WPtSi [F-43m] by RPBE → mean atomic volume 18 Å³ per atom
argutite (germanium oxide) by GGA-PBEsol → bulk modulus 230 GPa; vs measured: bulk modulus 265 GPa (rutile)
Nb<sub>2</sub>ZrTiN<sub>4</sub> [P4mm], on the lattice of Hf2ZrTiN4 by WC → calculated E<sub>g</sub> 0.0 eV
hcp magnesium metal [P6<sub>3</sub>/mmc] by GGA-PBE → lowest optical phonon frequency at Γ (imaginary shown as negative) 162.7 1/cm